{"formula": "ordered WS1.25Te0.75", "sg": "Pm", "xc": "PBE+D3(BJ)", "formation energy from the elements [eV atom⁻¹]": -0.56}
{"formula": "Ge7Si", "sg": "P3m1", "xc": "revTPSS", "remark": "doubtful: it includes the strain energy of another functional's geometry", "formation energy from the elements [eV atom⁻¹]": 0.01}
{"formula": "PtAsCu6", "sg": "Fm-3m", "xc": "vdW-DF-cx", "formation energy from the elements [eV atom⁻¹]": -0.02}
{"formula": "WC-type MoN", "sg": "P-6m2", "xc": "DFT-LDA", "formation energy from the elements [eV atom⁻¹]": -0.75, "expt.": "MoN (phase not stated): formation enthalpy -17 kcal/mol"}
{"formula": "ZrMo3S8 (zirconium molybdenum sulfide)", "sg": "P-6m2", "xc": "SevenNet-0 (machine-learned potential)", "remark": "doubtful: it includes the strain energy of another functional's geometry", "formation energy from the elements [eV atom⁻¹]": -0.95}
{"formula": "TiSn3O8", "sg": "Pmmm", "xc": "MACE-MPA-0 (machine-learned potential)", "formation energy from the elements [eV atom⁻¹]": -1.91}
{"formula": "TaNbC2", "sg": "P4/mmm", "xc": "DFT (PBEsol)", "formation energy from the elements [eV atom⁻¹]": -0.66}
{"formula": "Dy2VSe5", "sg": "Pbam", "xc": "DFT (PBE)", "formation energy from the elements [eV atom⁻¹]": -1.61}
{"formula": "NdVO3 (neodymium vanadium oxide)", "sg": "Pm-3m", "xc": "DFT (PBEsol)", "formation energy from the elements [eV atom⁻¹]": -2.99}
{"formula": "PbGe4 (lead germanide)", "sg": "I-4m2", "xc": "DFT-LDA", "remark": "doubtful: it includes the strain energy of another functional's geometry", "formation energy from the elements [eV atom⁻¹]": 0.17}
{"formula": "SnSi11 (tin silicide)", "sg": "Cm", "xc": "r2SCAN meta-GGA", "remark": "doubtful: it includes the strain energy of another functional's geometry", "formation energy from the elements [eV atom⁻¹]": 0.05}
{"formula": "CaSc2Si2O8", "sg": "P-3c1", "xc": "MACE-MPA-0 (machine-learned potential)", "formation energy from the elements [eV atom⁻¹]": -3.28}
{"formula": "CdSnSe2", "sg": "P4mm", "xc": "r2SCAN meta-GGA", "remark": "doubtful: it includes the strain energy of another functional's geometry", "formation energy from the elements [eV atom⁻¹]": -0.29}
{"formula": "Na4ZnTe2Cl2", "sg": "I4/mmm", "xc": "DFT (PBE)", "formation energy from the elements [eV atom⁻¹]": -1.05}
{"formula": "Al3B3N4As2", "sg": "P3m1", "xc": "r²SCAN+rVV10", "remark": "doubtful: it includes the strain energy of another functional's geometry", "formation energy from the elements [eV atom⁻¹]": -0.21}
{"formula": "ZnSnO2 (zinc tin oxide)", "sg": "P4/nmm", "xc": "r²SCAN+D3(BJ)", "remark": "doubtful: it includes the strain energy of another functional's geometry", "formation energy from the elements [eV atom⁻¹]": -1.35}
{"formula": "BiFeO3", "sg": "R3m", "xc": "r2SCAN meta-GGA", "formation energy from the elements [eV atom⁻¹]": -1.42}
{"formula": "TiIr2Al intermetallic", "sg": "P4/mmm", "xc": "RPBE", "formation energy from the elements [eV atom⁻¹]": -0.89}
{"formula": "TiWCN", "sg": "P3", "xc": "PW91", "remark": "doubtful: it includes the strain energy of another functional's geometry", "formation energy from the elements [eV atom⁻¹]": -0.70}
{"formula": "In2Sb2SeTe5", "sg": "Cm", "xc": "PET-MAD-S 1.6 (machine-learned potential)", "remark": "doubtful: it includes the strain energy of another functional's geometry", "formation energy from the elements [eV atom⁻¹]": -0.21}
{"formula": "rock-salt mercury(II) sulfide", "sg": "Fm-3m", "xc": "PET-OMat-S (machine-learned potential)", "formation energy from the elements [eV atom⁻¹]": 0.04, "expt.": "HgS (phase not stated): formation enthalpy -58.2 kJ/mol (298 K)"}
{"formula": "TiSi3C4", "sg": "P3m1", "xc": "r2SCAN meta-GGA", "formation energy from the elements [eV atom⁻¹]": -0.28}
{"formula": "ordered Mg0.5Zn0.5O", "sg": "P3m1", "xc": "r2SCAN meta-GGA", "remark": "doubtful: it includes the strain energy of another functional's geometry", "formation energy from the elements [eV atom⁻¹]": -2.25}
{"formula": "In2GaSb3 (indium gallium antimonide)", "sg": "P3m1", "xc": "DFT (PBEsol)", "formation energy from the elements [eV atom⁻¹]": -0.07}